Simulation summary

1. ordered Ga2Si0.75Ge0.25O (C2, No. 5), biaxial ε_∥ = +1.5%, (100) plane: r2SCAN longest distance from Ga to its first shell of neighbours 2.099 Å, strain normal to the (100) plane -1.046 %
2. ordered Ga0.25Al0.75P (Pmm2, No. 25), biaxial ε_∥ = +1.5%, (100) plane: PBEsol longest distance from Ga to its first shell of neighbours 2.387 Å, strain normal to the (100) plane -0.876 %
3. Ga3B3As4Bi2 (P3m1), +1.5% uniaxial strain along [11-20]: r2SCAN (remark: doubtful: the result may have an error that comes from the set-up or the analysis) longest distance from Ga to its first shell of neighbours 2.455 Å
4. Zn2In2GaGe (P1, No. 1): r2SCAN longest distance from Ga to its first shell of neighbours 2.746 Å
5. ordered Sc0.25Ga0.5Al0.25N (Pm, No. 6), P = 4 GPa: r2SCAN longest distance from Ga to its first shell of neighbours 1.992 Å, change in volume -2.089 %
6. In3Ga3NP4As (P1, No. 1), biaxial ε_∥ = -0.75%, (010) plane: HSE06 longest distance from Ga to its first shell of neighbours 2.398 Å, strain normal to the (010) plane 0.564 %
7. YGaI2Cl2 (P-1, No. 2), biaxial ε_∥ = +2%, (001) plane: r2SCAN+rVV10 longest distance from Ga to its first shell of neighbours 3.304 Å, strain normal to the (001) plane -1.497 %
8. In4GaP3As2 (Imm2): HSE06 longest distance from Ga to its first shell of neighbours 2.446 Å